Calculated properties

At the DFT-HSE06 level, lithium magnesium titanium selenide (Li2MgTiSe4) (I-4, No. 82) (remark: without LO-TO splitting) shows a highest optical phonon frequency at Γ of 351 cm^-1.
According to MACE-MPA-0 (machine-learned potential), titanium hafnium niobium carbide (TiHf2NbC4) (Pmm2, No. 25) has a mean atomic volume of 11.7 A^3/atom.
At the DFT-PBEsol level, VZn3Ga3 intermetallic (R-3m, No. 166) shows an electronic DOS in a window of about ±0.2 eV centered on the Fermi energy of 0.263 states/eV per atom, a VRH shear modulus G of 63.34 GPa, a Young's modulus (Voigt–Reuss–Hill average) of 158.4 GPa, an elastic constant C11 of 217.1 GPa, an elastic constant C12 of 66.24 GPa and an elastic constant C13 of 50.24 GPa.
According to DFT-HSE06, GaNbO4 (C2/m) has a computed E_g (direct) of 5.521 eV.
According to DFT-r2SCAN, ScTiNi4Al2 intermetallic (P4/mmm, No. 123) (remark: without LO-TO splitting) has a highest optical phonon frequency at Γ of 358 cm^-1.
According to DFT-HSE06, Co3Ga2Al intermetallic (P4/mmm, No. 123) has a formation energy per atom of -0.20 eV/atom.
According to DFT-PBEsol, SnPb3S3Se (Pmmm) has a formation energy per atom of -0.52 eV/atom.
At the DFT-HSE06 level, PdPtAu2Cu2In2 (C222, No. 21) shows a formation energy per atom of -0.35 eV/atom.
At the GFN1-xTB (tight binding) level, TiO2-B (ε_[001] = +0.5%, uniaxial) shows a computed E_g (direct) of 2.129 eV. In experiments on unstrained TiO2 (anatase, I41/amd), the smallest direct gap is 3.5 eV.
According to DFT (LDA), Li2PbGeS3Se (Cm, No. 8) (remark: doubtful) has a hole eff. mass (directional harmonic avg.) of 0.505 m0.
According to DFT-HSE06, Zr4Cr intermetallic (R-3m, No. 166) has a formation energy per atom of 0.35 eV/atom.
At the DFT-PBEsol level, lithium platinum antimonide (Li2PtSb) (F-43m, No. 216) shows a formation energy per atom of -0.68 eV/atom.
According to PET-MAD-S 1.6 (machine-learned potential), MgAg6Al (P4/mmm) has an elastic constant C44 of 39.41 GPa, a Voigt-Reuss-Hill Poisson ratio ν_VRH of 0.366, a polycrystalline longitudinal elastic wave velocity v_l of 3.589 km s⁻¹, a polycrystalline shear wave velocity of 1.649 km s⁻¹ and a θ_D from the mean sound velocity of 214.4 K.
At the BEEF-vdW level, Zr3S5Se (R3) shows a formation energy per atom of -1.58 eV/atom.
At the r2SCAN+D3(BJ) level, VNO5 (P4/nmm, No. 129) shows a minimum optical phonon frequency ω_min at the Γ point (imaginary modes negative) of -148.7 cm^-1.
At the PET-OMat-S (machine-learned potential) level, HfTaSi (Ima2) (on the lattice of HfZrSi) shows a minimum optical phonon frequency ω_min at the Γ point (imaginary modes negative) of 83.70 cm^-1.